Calculated properties

ordered In0.25Al0.75P in P-4m2, No. 115, at a pressure of 2 GPa | DFT-HSE06 | computed energy gap 2.2 eV
cadmium silver aluminum telluride (Cd2AgAlTe4) in I-42m, No. 121, with the lattice vectors of Mg2AgAlTe4 | DFT-r2SCAN | nearest-neighbor distance averaged over all atoms 2.688 Å | ⟨dNN⟩ (Cd site, 4-fold coordination) 2.813 Å
BSeF in P3m1, No. 156 | SOGGA | one-third of the trace of the high-frequency dielectric tensor 4.812 | long-wavelength index of refraction (isotropic average) 2.194 | extraordinary minus ordinary refractive index -0.773
cesium gold bromide (Cs3AuBr2) in I4/mmm, No. 139 | DFT-PBEsol | Debye temperature ΘD from the average sound velocity 100.3 K
half-Heusler IrHfSb | PET-OMAD-S (machine-learned potential) (remark: without LO-TO splitting) | highest Γ-point phonon frequency 163 cm^-1
Ta-Pt-Cu compound Ta3Pt4Cu in Pmmm, No. 47 | PET-MAD-S 1.6 (machine-learned potential) | isotropic shear modulus μ (Hill approximation) 85.84 GPa | VRH Young's modulus 228.5 GPa | polycrystalline Poisson's ratio ν (Hill average) 0.331 | polycrystalline longitudinal elastic wave velocity vl 4.286 km/s | transverse wave speed cT in a polycrystalline solid 2.155 km/s | Debye temperature ΘD from the average sound velocity 288.1 K
Mg4Se3O in P-43m | DFT-r2SCAN | volume per atom 22 Å^3/atom
Hf2TaAl in P4/mmm | DFT-HSE06 (remark: doubtful: it includes the strain energy of another functional's geometry) | formation enthalpy -0.1 eV/atom
Pt-Ni compound PtNi5 in P-6m2, No. 187, (0001) biaxial strain, ε = +1.5% | DFT-PBEsol | volume per atom 12 Å^3/atom
Zr-Ni-Cu-Al compound ZrNiCuAl in F-43m, No. 216 | HISS (remark: without LO-TO splitting) | highest Γ-point phonon frequency 281 cm^-1
ZrHfN2O in I4mm, No. 107 | PET-OMAD-S (machine-learned potential) | isotropic shear modulus μ (Hill approximation) 39.54 GPa | VRH Young's modulus 109.5 GPa | elastic stiffness coefficient c11 199.1 GPa | elastic stiffness coefficient c12 133.4 GPa | elastic stiffness coefficient c13 128.5 GPa | elastic stiffness coefficient c33 261.4 GPa
yttrium scandium oxide (YScO4) in Cm, No. 8, (010) biaxial strain, ε = +1% | DFT (LDA) | computed minimum vertical band gap 3.380 eV